Simulation summary

crystal; case; functional; remark; result
gaseous Ir(CNMe)⁻; singlet, anion of: (methyl isocyanide)iridium; B2GP-PLYP-D3(BJ)//ωB97X-D3(BJ); -; singlet–triplet electronic energy gap (E_T − E_S) 0.97 eV
the aqueous cleavage of the Si-Si bond of Si(SiH3)(SnH3)(OH)-SiH3 (a cluster model of SiGeSn) by OH⁻; 3 further explicit waters, etchant at 1 mol/L, associative path; ωB97M-V/C-PCM//B3LYP-D4; "this method missed its lab check; the change with temperature is unreliable"; log10 of the reaction rate per bond in 1/s from the Eyring equation at 80 °C with 1 M etchant 5.1